DFT results

Crystal	Space group	Case	Theory	Remark	Result
TiAlN2	I41/amd, tetragonal	one B atom captured by the Ti monovacancy, B–N coordination 3, one Al shifted from its own site onto the Ti sublattice, vacancy formation included, B supplied by B2H6 giving off H2, removed Ti referenced to the element	PBEsol on rescaled r2SCAN geometries	not checked against measurements	solution energy (without zero-point energy) 4.08 eV; solution energy (with zero-point energy from r2SCAN) 3.79 eV
IrSi	Pnma, orthorhombic	W_Si, rich limits from the elemental reference phases or the onset of spontaneous vacancy formation, neglecting secondary compound phases	RPBE on r2SCAN geometries	not checked against measurements	solution energy (Ir-rich, W from bulk W) 0.96 eV; solution energy (Si-rich, W from bulk W) 2.28 eV
TaSi2	P6222, hexagonal	Ga_Si, rich limits from the elemental reference phases or the onset of spontaneous vacancy formation, neglecting secondary compound phases	RPBE on r2SCAN geometries	not checked against measurements	solution energy (Ta-rich, Ga from bulk Ga) -0.28 eV; solution energy (Si-rich, Ga from bulk Ga) 0.38 eV
TaB2	P6/mmm, hexagonal	one F atom captured by the B monovacancy, F coordinated by 1 B, vacancy formation energy included, F referenced to gas-phase F2 and removed B to elemental B	PBEsol on rescaled r2SCAN geometries	not checked against measurements; the real crystal is probably full of vacancies, unlike this ideal one	solution energy (without zero-point energy) 1.28 eV; solution energy (with zero-point energy from r2SCAN) 1.33 eV
Mo2C	Pbcn, orthorhombic	Mn_i	optB86b-vdW on r2SCAN geometries	not checked against measurements	solution energy (against bulk Mn) 3.65 eV
cobalt interstitial in amorphous SnO2	-	charge q = +2, EF − E_VBM = Eg/2, mean of the per-cell minimum-energy sites	PBEsol on r2SCAN geometries	not checked against measurements; a learned potential made the glass; an electronic state is unsure	solution energy (against bulk Co) -2.01 eV; solution energy (against a free Co atom) -7.83 eV
an extra W atom in amorphous HfO2	-	charge +1, Fermi level at mid-gap, mean over cells' lowest sites	PBEsol on r2SCAN geometries	not checked against measurements; a learned potential made the glass; charge or spin leaves the guest in some cells; an electronic state is unsure; the glass settled further in some cells	solution energy (against bulk W) 3.51 eV; solution energy (against a free W atom) -5.63 eV
NbSi2	P6222, hexagonal	Ti_Nb	PBEsol on r2SCAN geometries	not checked against measurements	solution energy (against bulk Ti and bulk Nb) -0.09 eV
Ni2Al3	P-3m1, trigonal	one I atom captured by the Ni monovacancy, 4 Ni and 5 Al around I, one Al hop giving V_Al + Al_Ni, vacancy E_f included, relative to I in I2(g) and removed Ni in its elemental phase	r2SCAN+rVV10 on rescaled r2SCAN geometries	not checked against measurements	solution energy (without zero-point energy) 4.98 eV; solution energy (with zero-point energy from r2SCAN) 5.00 eV
antimony interstitial in amorphous Ru50Ta50	-	geometry-optimized from the largest cavities, site average	PBEsol on r2SCAN geometries	not checked against measurements; a learned potential made the glass	solution energy (against bulk Sb) 0.38 eV; solution energy at the easiest hop's saddle (against bulk Sb) 1.96 eV
Ti2N	P42/mnm, tetragonal	one Cl atom captured by the Ti monovacancy, Cl uptake from HCl with H2 evolution, at a site bordered by 5 Ti and 4 N, counting the cost of creating the vacancy by moving one Ti to its elemental phase	PBEsol on rescaled r2SCAN geometries	not checked against measurements	solution energy (without zero-point energy) 3.88 eV; solution energy (with zero-point energy from r2SCAN) 3.88 eV
TaC	Fm-3m, cubic	Rh_Ta, rich limits from the elemental reference phases or the onset of spontaneous vacancy formation, neglecting secondary compound phases	RPBE on r2SCAN geometries	not checked against measurements	solution energy (Ta-rich, Rh from bulk Rh) 2.76 eV; solution energy (C-rich, Rh from bulk Rh) 2.34 eV